{"compound": "(100) VMoTaO6 surface", "space_group": "P-42_1m", "system": "9.5 Å film", "method": "HSE06 hybrid DFT", "remark": "doubtful: it includes the strain energy of another functional's geometry", "surface energy [J/m2]": 1.31}
{"compound": "(010) Ta3WMo surface", "space_group": "C2/m", "system": "9.1 Å film", "method": "DFT (PBEsol)", "surface energy [J/m2]": 2.93}
{"compound": "(10-10) Pt3Bi4Te2 surface", "space_group": "P31m", "system": "12.2 Å film", "method": "r2SCAN meta-GGA", "surface energy [J/m2]": 0.63}
{"compound": "(101) LiLuS2 surface", "space_group": "I4_1/amd", "system": "9.5 Å film", "method": "DFT (PBEsol)", "surface energy [J/m2]": 0.58}
{"compound": "(010) orthorhombic copper germanium selenide surface", "space_group": "Imm2", "system": "17.5 Å film", "method": "MACE-MPA-0 (machine-learned potential)", "surface energy [J/m2]": 0.29}
{"compound": "(10-10) Ta3W4Mo2 surface", "space_group": "P-3m1", "system": "7.8 Å film", "method": "DFT (PBEsol)", "surface energy [J/m2]": 3.53}
{"compound": "(001) potassium biselenite surface", "space_group": "P-1", "system": "11.7 Å film", "method": "DFT-LDA", "surface energy [J/m2]": 0.21}
{"compound": "(11-20) ordered Y2AgIn0.5Ga0.5 surface", "space_group": "R-3m", "system": "12.8 Å film", "method": "PET-OMAD-S (machine-learned potential)", "surface energy [J/m2]": 0.97}
{"compound": "(010) TiWNi2Si2 surface", "space_group": "P2_1/m", "system": "5.4 Å film", "method": "GAM", "remark": "doubtful: it includes the strain energy of another functional's geometry", "surface energy [J/m2]": 3.23}
{"compound": "Ti2FeIr", "space_group": "Fm-3m", "system": "(110) surface, 4.3 Å film", "method": "DFT-LDA", "remark": "doubtful: it includes the strain energy of another functional's geometry", "surface energy [J/m2]": 2.62}
{"compound": "IrPdCuGa", "space_group": "F-43m", "system": "(110) surface, 6.3 Å film", "method": "r2SCAN meta-GGA", "surface energy [J/m2]": 1.78}
{"compound": "(11-20) Ti2GaN surface", "space_group": "R3m", "system": "8.9 Å film", "method": "BEEF-vdW", "remark": "doubtful: it includes the strain energy of another functional's geometry", "surface energy [J/m2]": 2.12}
{"compound": "(001) lutetium dodecaboride surface", "space_group": "Fm-3m", "system": "11.1 Å film", "method": "HSE06 hybrid DFT", "remark": "doubtful: it includes the strain energy of another functional's geometry", "surface energy [J/m2]": 4.16}
{"compound": "(110) WMo2Cr surface", "space_group": "P4/mmm", "system": "4.3 Å film", "method": "SevenNet-0 (machine-learned potential)", "surface energy [J/m2]": 2.58}
{"compound": "(10-10) In2AlPAs2 surface", "space_group": "P-3m1", "system": "6.7 Å film", "method": "r2SCAN meta-GGA", "surface energy [J/m2]": 0.43}
{"compound": "(010) PbSnSTe surface", "space_group": "Cm", "system": "10.7 Å film", "method": "r2SCAN meta-GGA", "surface energy [J/m2]": 0.31}
{"compound": "(100) AuSn surface", "space_group": "Pnma", "system": "4.3 Å film", "method": "TM", "remark": "doubtful: it includes the strain energy of another functional's geometry", "surface energy [J/m2]": 0.80}
{"compound": "(001) Sb3Te2Se2 surface", "space_group": "C2/m", "system": "14.3 Å film", "method": "HSE06 hybrid DFT", "remark": "doubtful: it includes the strain energy of another functional's geometry", "surface energy [J/m2]": 0.08}
{"compound": "(11-20) ordered Hg0.25Zn0.75S surface", "space_group": "P3m1", "system": "7.7 Å film", "method": "DFT (PBEsol)", "surface energy [J/m2]": 0.36}
{"compound": "(100) SrRuSb2 surface", "space_group": "P4/nmm", "system": "6.5 Å film", "method": "r2SCAN meta-GGA", "surface energy [J/m2]": 0.99}
{"compound": "(100) SrMg2Sn2 surface", "space_group": "P4/nmm", "system": "9.5 Å film", "method": "PET-OMAD-S (machine-learned potential)", "surface energy [J/m2]": 0.59}
{"compound": "(10-10) Sc3RhGa3Si2 surface", "space_group": "P-62m", "system": "22.6 Å film", "method": "DFT (PBEsol)", "surface energy [J/m2]": 1.50}
{"compound": "(100) ZrSnO4 surface", "space_group": "I-4m2", "system": "7.9 Å film", "method": "r2SCAN meta-GGA", "surface energy [J/m2]": 1.11}
{"compound": "(001) ZrRh8Sb2 surface", "space_group": "Immm", "system": "12.1 Å film", "method": "HSE06 hybrid DFT", "remark": "doubtful: it includes the strain energy of another functional's geometry", "surface energy [J/m2]": 1.90}